Crystal  Space group  System  Functional  Remark  Result
ThCr2Si2-type CeNi2As2  -  (100)-oriented surface, film thickness 4.0 Å  GGA-PBEsol  -  spin polarisation in the vicinity of the Fermi level 64.18 %
awaruite (Ni3Fe)  -  (111)-oriented surface, film thickness 4.0 Å  DFT-LDA  doubtful  spin polarisation in the vicinity of the Fermi level -74.31 %
tetragonal Fe2CoNi  #123  (110)-oriented surface, film thickness 6.2 Å  GGA-PBE  -  spin polarisation in the vicinity of the Fermi level -53.07 %; highest spin moment of any atom 2.964 μ_B
L10 NiFe  #123  (110)-oriented surface, film thickness 8.7 Å  GGA-PBEsol  doubtful  spin polarisation in the vicinity of the Fermi level -53.21 %
NiAs-type chromium antimonide  #194  (10-10)-oriented surface, film thickness 3.5 Å  DFT-LDA  doubtful: a reported test of magnetic order or of stability may not show what is said of it  spin polarisation in the vicinity of the Fermi level 17.29 %
CeCuSb2  P4/nmm  (100) surface, 8.7 Å film  GGA-PBEsol  -  spin polarisation in the vicinity of the Fermi level 58.12 %; highest spin moment of any atom 0.759 μ_B
FePd3  Pmmm  (110) surface, 4.5 Å film  GGA-PBE  doubtful  spin polarisation in the vicinity of the Fermi level -47.92 %
tetragonal Sr2HfRuO6  #87  neutral oxygen vacancy (VO) (6-fold site), cell size N_atoms = 30  GGA-PBEsol  -  spin polarisation in the vicinity of the Fermi level -67.14 %
MnGaGe  P4/nmm  (100) surface, 7.9 Å film  GGA-PBE  doubtful  spin polarisation in the vicinity of the Fermi level -12.03 %
monoclinic VSnS2Se2  #6  2D form, 2-layer-thick film  DFT-LDA  doubtful: differences from other cells or methods may come from unequal k-meshes, smearings or other settings  spin polarisation in the vicinity of the Fermi level 14.04 %; highest spin moment of any atom 0.464 μ_B
rock-salt TbSe  Fm-3m  (110) surface, 4.1 Å film  GGA-PBEsol  -  spin polarisation in the vicinity of the Fermi level -83.44 %; highest spin moment of any atom 5.504 μ_B
orthorhombic FeCoB  #69  -  GGA-PBEsol  -  spin polarisation in the vicinity of the Fermi level -19.93 %; highest spin moment of any atom 1.770 μ_B
orthorhombic CoAgIr  #44  (100)-oriented surface, film thickness 5.4 Å  GGA-PBE  doubtful  spin polarisation in the vicinity of the Fermi level -59.87 %
cubic AuMnSn  #216  neutral tin vacancy (VSn), cell size N_atoms = 24  r²SCAN  doubtful  spin polarisation in the vicinity of the Fermi level 6.58 %; total spin moment ms of the cell 35.05 μ_B
chromium diboride  -  (11-20) thin film, around 7 angstroms thick, outermost chromium swapped out for tungsten  GGA-PBEsol  doubtful  spin polarisation in the vicinity of the Fermi level 12.34 %
B2 CoTi  Pm-3m  -  r²SCAN  doubtful  spin polarisation in the vicinity of the Fermi level 66.48 %